HSE gives a substitutional Li impurity at the Pd site (Li_Pd) (site 2 of 3) in La2Pd4AgSi3 (P-4m2, tetragonal) (1 in every 16 substituted) a substitution energy E_sub of 1.37 eV. PET-OMat-S (machine-learned potential) gives a substitutional Mg impurity at the Cu site (Mg_Cu) in Cs4Cu2SbBi (Amm2, orthorhombic) (1 in every 8 substituted) a substitution energy E_sub of -0.05 eV. PET-OMat-S (machine-learned potential) predicts that a substitutional Ta impurity at the Sc site (Ta_Sc) (8-fold site) in Sc5Si3 (P63/mcm, hexagonal) (1 in every 30 substituted) has a substitution energy E_sub of 0.69 eV. r²SCAN+D3(BJ) predicts that a substitutional P impurity at the S site (P_S) (site 1 of 4) in Bi3InS6 (Cmc21, orthorhombic) (1 in every 24 substituted) (remark: doubtful: it includes the strain energy of another functional's geometry) has a substitution energy E_sub of 2.21 eV.